Crystal & Symmetry & System & Theory & Remark & Result \\
\hline
vacant O site near the boundary between non-crystalline SiO2 and non-crystalline InGaZnO4 (model 2) & - & 1.8 Å into the amorphous SiO2 from interface 1, total charge 0, reaction: Si-Si + HCl → Si-Cl + H-Si & HSE06 + transition-state theory with a kT/h prefactor & one path at one site in one model; may include a change elsewhere in the stack; not checked against measurements & log10 of the zero-point-corrected forward rate per second (at 125 °C) 8.5; log10 of the zero-point-corrected forward rate per second (at 400 °C) 10.5; log10 of the zero-point-corrected reverse rate per second (at 125 °C) -31.6; log10 of the zero-point-corrected reverse rate per second (at 400 °C) -13.2 \\
H-covered 4H-SiC(0001) surface with steps one bilayer high & - & reaction SiH3(g) + H* → SiH4(g) (abstraction by a radical) at a surface C atom at a step's edge, 2.62 nm² cell & r2SCAN+rVV10 & - & zero-point correction to the activation barrier (from the adsorbed state) -0.12 eV; zero-point correction to the transition-state energy (relative to the separated reactants) -0.09 eV; zero-point correction to the adsorption energy before reaction 0.02 eV; zero-point correction to the reaction energy (from the separated reactants to the separated products) -0.03 eV \\
GaN(10-10), with one OH on each top Ga and one H on each top N & - & etch step *Ga + *OH + HF(g) → *Ga-F + H2O(g) (HF turning OH into H2O), 0.99 nm² cell & r2SCAN+rVV10 & - & Ga-F distance in the product between the atoms that were meant to bond 3.43 Å \\
SiI4(ads) on Mo3Si(110) with Si termination & - & - & optB88-vdW//rev-vdW-DF2 & the same calculation in rev-vdW-DF2 missed its lab check on binding energies; some starts fell apart, so it may be short-lived & harmonic free energy of adsorption at 10 Pa (200 °C) -1.21 eV; harmonic free energy of adsorption at 10 Pa (300 °C) -0.94 eV; harmonic free energy of adsorption at 10 Pa (400 °C) -0.68 eV \\
TiF4 adsorbed at the bare (110) facet of RuAl & - & coverage 1.00 per nm², intact & r2SCAN+rVV10 & - & deformation energy of the surface 0.31 eV; deformation energy of the adsorbate 3.46 eV; interaction energy of the deformed adsorbate and surface -5.42 eV; nonlocal dispersion term of the adsorption energy -0.39 eV; zero-point energy change on adsorption 0.01 eV; highest harmonic wavenumber of the adsorbate 722 cm-1 \\
monoclinic HZO (HfZrO4) & No. 7 & carbon–hydrogen defect pair (C_O–H_i), polar orthorhombic phase, Hf and Zr in alternate (001) planes, charge +3, on the O site with 2 Zr at 2.04 to 2.16 Å and 1 Hf at 2.13 Å, atom: Zr with 6 O at 2.01 to 2.28 Å, 1 H at 2.42 Å and 1 C at 2.54 Å, 2.3 Å from the defect & HSE06 ΔSCF on r2SCAN geometries & such values missed their lab check, which had only other elements & core-level Zr 3d binding-energy shift (relative to the perfect crystal) 0.92 eV \\
Mo & Im-3m & Ti on Mo's site & DFT (PBEsol) & this method missed its lab check & change in formation energy at a hydrostatic volume change of -1.5% -11 meV; change in formation energy at a hydrostatic volume change of +1.5% 6 meV; change in formation energy at -2% biaxial strain in the (110) plane -24 meV; change in formation energy at +2% biaxial strain in the (110) plane 4 meV; change in formation energy at -1% strain under uniaxial stress along [100] -2 meV; change in formation energy at +1% strain under uniaxial stress along [100] 3 meV \\
polar orthorhombic (Pca21) Hf0.5Zr0.5O2 with W on 12.5% of the cation sites and compensating vacancies on 6.25% of the cation sites & - & stress-free, one quasi-random Zr14Hf12W4O64 cell & r2SCAN+rVV10 & the polar phase is strongly distorted & mean Bader charge of W 3.15 e; mean Bader charge of Hf 2.73 e; mean Bader charge of Zr 2.69 e; mean Bader charge of O -1.30 e \\
clean Si(001)-2×1 & - & band of the twist of SiH2 bonded to two Ge (one mode per cell) at the reacting site after the step SiH2(g) → SiH2* (at the two atoms of one dimer (bare Ge and bare Ge)), 2.4 nm² cell & r2SCAN+rVV10 & not checked against measurements; this method's intensities are noisy on Si and Ge, and weak ones by twofold or more; the product may have lower forms & infrared intensity (per cell, field normal to the surface) 0.0 km/mol \\
anatase TiO2 supercell of 8 formula units with 1 In and 1 Ta substituting for Ti & - & lowest arrangement found, stress-free, space group P-42m & r2SCAN+rVV10 & not checked against measurements; its symmetry isn't settled & calculated band gap 2.5 eV \\
amorphous mixed oxide of indium, gallium and zinc in the atomic proportions 3:1:2 & - & O atom (neighbours Ga at 1.86 Å (which has 5 O), Zn at 1.96 Å (4 O), In at 2.08 Å (6 O); 2.16 Å from the defect) at an O vacancy (charge +2; the missing O was bonded to 2 In and 1 Ga; nearest metals In at 2.2 Å, In at 2.5 Å, Ga at 3.0 Å, Ga at 3.1 Å and In at 3.3 Å) & HSE06 ΔSCF on r2SCAN geometries & not checked against measurements; a learned potential made the glass; includes a lasting rearrangement of the glass; without the cell's charged background, about 0.2 eV higher per unit of positive charge & core-level O 1s binding-energy shift (relative to its element's mean in the defect-free film) 0.01 eV \\
an isolated pair of neutral Fe and Y atoms & - & lowest electronic state found, relative to the separate atoms & scalar-relativistic CCSD(T) & not checked against measurements & interaction energy (1.1 Å apart) 58.76 eV; interaction energy (1.2 Å apart) 34.59 eV; interaction energy (1.3 Å apart) 19.76 eV \\
surface reaction C2H2(ads) + O(ads) → CHC(ads) + OH(ads) on Pt(111) & - & - & RPBE//rev-vdW-DF2 & not checked against measurements & reaction energy (each species adsorbed separately) 0.69 eV \\
Cl + Cd system (two neutral atoms in free space) & - & lowest electronic state found, head-on collision, by centre-of-mass energy & scalar-relativistic PBE0 & not checked against measurements & distance of closest approach (at 1 eV) 1.838 Å; distance of closest approach (at 3 eV) 1.742 Å; distance of closest approach (at 10 eV) 1.560 Å; distance of closest approach (at 30 eV) 1.328 Å; distance of closest approach (at 100 eV) 1.041 Å; distance of closest approach (at 300 eV) 0.806 Å \\
a-InGaZnO4 at a low density of 4.75 g/cm³ & - & O atom (bonded to 1 In and 2 Ga at 1.83 to 2.29 Å), defect-free, quenched sample 8 & HSE06 on r2SCAN geometries & such values missed their lab check; a learned potential made the glass & quadrupole coupling C_Q of ¹⁷O -5.02 MHz \\
antiparallel bilayer PtS2 halfway between the AbC AcB and AbC BaC stackings & - & under a vertical pressure of 1 GPa, sites lettered from the bottom, anions in capitals & optB86b-vdW & not checked against measurements; sensitive to the choice of valence shells & energy (enthalpy) relative to AbC AcB stacking 33.91 meV per unit cell; interlayer spacing between the facing atomic planes 2.810 Å \\
As + Ta system (two neutral atoms in free space) & - & lowest electronic state found, the interaction energy over the bare nuclei's repulsion & scalar-relativistic r2SCAN & not checked against measurements; lacks spin-orbit coupling, which matters here & screening function (1 Å apart) 0.00531; screening function (1.1 Å apart) 0.00370; screening function (1.2 Å apart) 0.00257; screening function (1.3 Å apart) 0.00177; screening function (1.4 Å apart) 0.00119; screening function (1.5 Å apart) 0.000785 \\
loss of SiH3 from gas-phase Si(SiH3)3⁺ to form Si(SiH3)2⁺ & - & - & ωB97M-V//ωB97X-D3(BJ) & not checked against measurements & dissociation energy at 0 K 3.26 eV \\
D022 tantalum trialuminide & - & D022 structure & DFT (PBEsol) & not checked against measurements & product ρλ of resistivity and mean free path (constant mean free path, along a) 60.9 ×10⁻¹⁶ Ω m²; product ρλ of resistivity and mean free path (constant mean free path, along c) 43.5 ×10⁻¹⁶ Ω m²; product ρλ of resistivity and mean free path (constant mean free path, averaged over directions) 53.8 ×10⁻¹⁶ Ω m² \\
gas-phase dissociative electron attachment e⁻ + BMeBr2 → BMeBr⁻ + Br & - & - & ωB97M-V//ωB97X-D3(BJ) & not checked against measurements & thermochemical threshold energy at 0 K 3.52 eV \\
Ta at the Σ11 (113)[1-10] symmetric tilt grain boundary in fcc Ir & - & one solute atom per 0.86 nm² & DFT (r2SCAN) & this method missed its lab check & segregation energy from a substitutional site in bulk Ir (negative if bound) (most stable site) -0.07 eV \\
aqueous [Mg(H2O)6]²⁺ & - & octahedral, singlet & B3LYP-D4/C-PCM with no outer waters & - & highest harmonic wavenumber 3839 cm-1 \\
Zr9Ni11 & I4/m & r2SCAN structure & LAK & - & ballistic conductance per area (across the (001) plane) 0.288 ×10¹⁵ S/m²; ballistic conductance per area (across the (100) plane) 0.287 ×10¹⁵ S/m²; ballistic conductance per area (across the (110) plane) 0.284 ×10¹⁵ S/m²; ballistic conductance per area (across the (101) plane) 0.291 ×10¹⁵ S/m²; ballistic conductance per area (across the (111) plane) 0.289 ×10¹⁵ S/m² \\
amorphous Al2O3 with 7.2 OH per nm² plus the O-WCl4* groups left by O-H* + WCl5 → O-WCl4* + HCl & - & reaction WCl4* + H2 → WHCl3* + HCl, 1.11 nm² cell & ωB97M-V//r2SCAN+rVV10 & not checked against measurements; one patch of a glass that a learned potential made; the precursor's own reaction is doubtful; the slab has a lower form & activation barrier (from the adsorbed state) 1.23 eV; transition-state energy (relative to the separated reactants) 1.15 eV; reaction energy (from the separated reactants to the adsorbed products) 0.37 eV; reaction energy (from the separated reactants to the separated products) 0.80 eV; desorption energy of the gaseous product 0.43 eV \\
zeta-niobium(V) oxide & - & carbon interstitial defect (C_i), with the pure elements as reservoirs & hybrid DFT (HSE06) & a lower state may be missing; not checked against measurements & formation energy with Fermi level in mid gap -1.65 eV; most stable charge with Fermi level in mid gap 4 e; formation energy with Fermi level at valence band top (charge +4) -10.00 eV; formation energy with Fermi level at valence band top (charge +3) -6.60 eV; formation energy with Fermi level at valence band top (charge 0) 4.28 eV \\
gas-phase reaction Al(NEt2)3 + NH3 → Al(NH2)(NEt2)2 + HNEt2 & - & - & ωB97M-V//PBE0-D3(BJ) & not checked against measurements & reaction enthalpy at 298 K -4.3 kJ/mol; Gibbs energy of reaction at 298 K and 1 bar -21 kJ/mol; Gibbs energy of reaction at 500 K and 1 bar -33 kJ/mol; Gibbs energy of reaction at 700 K and 1 bar -45 kJ/mol \\
gas-phase dissociative ionization e⁻ + ZnMe(SMe) → Zn(SMe) + CH3⁺ + 2 e⁻ & - & - & CCSD(T)//ωB97X-D3(BJ) & not checked against measurements & thermochemical threshold energy at 0 K 13.00 eV \\
amorphous mixed oxide of indium, gallium and zinc in the atomic proportions 1:1:2 & - & Zn atom (bonded to 4 O at 1.91 to 2.08 Å), defect-free, quenched sample 4 & LAK on r2SCAN geometries & such values missed their lab check; a learned potential made the glass; the sign means little, as η is near 1 & quadrupole coupling C_Q of ⁶⁷Zn -24.8 MHz \\
amorphous mixed oxide of indium, gallium and zinc in the atomic proportions 1:3:6 & - & O atom (bonded to 3 Ga; 3.43 Å from the defect) at interstitial H (charge -1; as a hydroxyl; nearest metals Zn at 2.5 Å, Ga at 2.5 Å, In at 2.6 Å, Zn at 2.6 Å and Zn at 2.9 Å) & LAK on r2SCAN geometries & such values missed their lab check; a learned potential made the glass; metals trap two of the electrons, and in HSE06 such forms are almost never as stable as charge +1; includes a lasting rearrangement of the glass & quadrupole coupling C_Q of ¹⁷O 5.26 MHz \\
SiH2Cl adsorbed on the Co/Si-terminated (100) surface of CoSi precovered with Co at 20.5 nm⁻² & - & 1.17 nm² cell & r2SCAN+rVV10//rev-vdW-DF2 & the same calculation in rev-vdW-DF2 missed its lab check on clean surfaces; the energy of spin polarization is rev-vdW-DF2's; an adsorbed state may be short-lived; the slab's lower magnetic state isn't used & formation energy (against SiH4(g), HCl(g) and H2(g)) -3.56 eV \\
ZrO2:(Sc,V) in the polar Pca2₁ phase, on 3.12% and 3.12% of cation sites respectively & - & stress-free, one quasi-random Zr30ScVO64 cell, single domain, axis 1 the long one and 3 along the polarization as counted from fluorite & DFT-LDA & not checked against measurements & elastic constant C11 362 GPa; elastic constant C22 375 GPa; elastic constant C33 366 GPa; elastic constant C23 126 GPa; elastic constant C13 115 GPa; elastic constant C12 143 GPa \\
gaseous PtF3⁺ & - & cation of: platinum trifluoride & ωB97M-V//ωB97X-D3(BJ) & a ground state's spin is unsure & ground-state spin multiplicity 3 \\